compound; space group; case; method; remark; result
hydrogenated amorphous Si network (H12Si108) in which 10% of the atoms are H; -; reaction Si-H + NH3 → Si-NH2 + H2 of one molecule with one Si-H bond, at one 1.5 Å bond picked for a low transition state, with the attacked Si bonded to H at 1.50, Si at 2.32, Si at 2.36 and Si at 2.37 Å, and the leaving H to 1 Si, at the transition state; r2SCAN+rVV10; "a learned potential made the glass; the highest of 2 saddles"; "atoms-in-molecules (AIM) charge on the Si undergoing attack 0.72 e; net atomic charge of the leaving H from Bader analysis -0.52 e; Bader charge of the nitrogen from the molecule -1.41 e; q_Bader(transferred H) 0.47 e"
h-BN; P63/mmc, No. 194; nitrogen on the boron site adjacent to boron on the nitrogen site, at the measured lattice, charge +1, spin 1/2, about Cs symmetry, nucleus: B with 3 N at 1.37 to 1.45 Å, 1.45 Å from the atom with the most spin; r2SCAN on HSE06 geometries; in a test radical the isotropic part was over 25% off the all-electron value; "isotropic hyperfine parameter a for ¹¹B -9.49 MHz; ¹¹B anisotropic hyperfine constant b (A∥ = a + 2b) -1.37 MHz"
bare TiN(100); -; ordered monolayer of the phosphonic acid C7H9O3P (R-PO(OH)2 → RPO3H* + ½ H2, R = benzyl), 3.2 molecules per nm², 2 per cell; BEEF-vdW on rev-vdW-DF2 geometries; "this kind of calculation missed its lab check; such changes were mostly too negative"; ΔWF upon coating 0.57 eV
N-substituted ZnSe (F-43m, 1.56% N occupancy on the Se site, 3.4×10²⁰ cm⁻³); -; periodic array of neutral dopants, at the undoped r2SCAN lattice, no spin-orbit coupling; TASK on r2SCAN geometries; not checked against measurements; number of free holes per dopant atom 1
V_Si near the nitrided SiO2/4H-SiC interface on the polar faces; -; 0.6 Å into the 4H-SiC from interface 1, the Si face, (0001), of 4H-SiC against nitrided SiO2, at a site bonded to 3 C + 1 N, Fermi level at the VBM of 4H-SiC, against Si; HISS; "one site in one model; a broken-symmetry spin state; not checked against measurements"; E^f (q = -1) 10.33 eV
In-Ga-O in the amorphous phase (In:Ga at. ratio 2:1); -; "O atom (neighbours Ga at 1.92 Å (which has 6 O), Ga at 1.97 Å (5 O), In at 2.06 Å (5 O); 2.52 Å from the defect) at an O vacancy (charge 0; the missing O was bonded to 2 In and 1 Ga; nearest metals Ga at 1.5 Å, In at 1.9 Å, In at 2.4 Å, In at 3.2 Å and Ga at 3.3 Å)"; LAK on r2SCAN geometries; "such values missed their lab check; a learned potential made the glass"; "¹⁷O QCC (C_Q) 3.85 MHz; quadrupolar asymmetry parameter η_Q 0.40"
PH3(a) → PH2(a) + H(a) on the Cu(111) facet; -; -; RPBE//rev-vdW-DF2; not checked against measurements; ΔE of reaction with adsorbates at infinite separation -0.03 eV
the reaction O3* → O2* + O* on Ir(111) precovered with 1.9 hfac per nm²; -; 1.61 nm² cell, hfac: hexafluoroacetylacetonate; rev-vdW-DF2; "this method missed its lab check on clean surfaces' barriers; no saddle, as the path falls straight to the products; the top lies below the separated reactants or products"; "peak energy of the proposed pathway relative to the adsorbed products at infinite separation 2.01 eV; highest energy on the proposed pathway, relative to the vapor-phase reactant -2.54 eV"
monoclinic ordered Ga0.125Al0.875N; Cm, No. 8; gallium-site platinum, an ordered alloy; DD-RSH-CAM; -; lowest thermodynamically stable charge state -3 e
NH2O⁻ attack on a Si(OH)3-GeH3 cluster representing SiGe with Si–Ge bond rupture in aqueous medium; -; 3 further explicit waters, etchant at 1 mol/L, associative path; PBE0-D3(BJ)/SMD//B3LYP-D4; "this method missed its lab check; ωB97M-V's barriers for Ge and SiGe are far above those from measured etch rates"; "Gibbs energy of activation at 25 °C taken as the largest increase from the reactants or any preceding minimum 47.3 kJ/mol; log10 k (Eyring, per bond, k in s⁻¹, 25 °C, 1 M etchant) 4.5"
tetragonal AlTi; P4/mmm, No. 123; interstitial helium atom, under 1 bar of He, if no compound forms; RPBE on rescaled r2SCAN geometries; "not checked against measurements; run without spin, though r2SCAN would give the crystal moments"; "log₁₀ c_eq (dissolved He atoms per host atom, T = 100 °C) -54.9; log₁₀ c_eq (dissolved He atoms per host atom, T = 400 °C) -33.2; log₁₀ c_eq (dissolved He atoms per host atom, T = 800 °C) -23.1"
monoclinic ZrO2; P21/c; Mn on Zr's site, charge -2, spin 5/2, about C1 symmetry, nucleus: Mn with 7 O at 2.09 to 2.45 Å, part of the defect and with the most spin; HSE06; -; "local spin population from Voronoi analysis 4.663 electrons; s-projected spin magnetization within the atom's PAW sphere 0.018 electrons; integrated p spin density inside the atomic PAW sphere 0.021 electrons; d contribution to the site's PAW-sphere spin magnetisation 4.545 electrons"
Al7BN8; Cm; Bi on B's site, an ordered alloy; r2SCAN; this charge state isn't settled; "shortest Bi–N bond length, q = -4 2.28 Å; magnitude of the Bi displacement from its lattice site for defect charge -4 0.04 Å"
SrO-terminated (001) face of tetragonal SrTiO3, bare to begin with, after each of 5.0 O per nm² is replaced by 2 Cl; -; 1.21 nm² cell; r2SCAN+rVV10; a rebuilt layer, which a real surface needn't reach; "q_Sr from Bader analysis before modification, averaged over surface Sr that will bond to 4 added Cl 1.61 e; mean net atomic charge (Bader) after modification, surface Sr with 4 added Cl neighbors 1.60 e; mean interatomic distance, prior to modification, along the Sr–O back bonds that stay intact, for surface Sr binding 4 added Cl 2.633 Å; mean Sr–O back-bond length after modification, intact back bonds of surface Sr bonded to 4 added Cl 2.656 Å"
Ni2Si; Pnma; Mg migration by the vacancy mechanism, on Ni's site, paired with a vacancy of Ni, axes b < a < c, rich limits set by the pure elements or spontaneous vacancies, ignoring other compounds; RPBE on r2SCAN geometries; "the same calculation in r2SCAN missed its lab check; diffusion in real samples may be far faster"; "E_a for diffusion, equilibrium c_v, Ni-rich 2.28 eV; E_a for diffusion, equilibrium c_v, Si-rich 1.51 eV"
Al substituting for Cu at the Σ5 (310)[001] symmetric tilt grain boundary in θ-CuAl2; -; 1.1 solute atoms per nm²; r2SCAN + Landauer transport; "this method missed its lab check on pure metals' clean boundaries; may include another fault beside the boundary; the solute hardly binds there; the solute's site lies off the boundary plane; may not be converged"; "solute-induced increase in specific grain boundary resistance 0.044 fΩ m²; RA 0.546 fΩ m²; average probability of electron reflection 33.6 %; Landauer–Büttiker conductance per unit area 0.6152 ×10¹⁵ S/m²"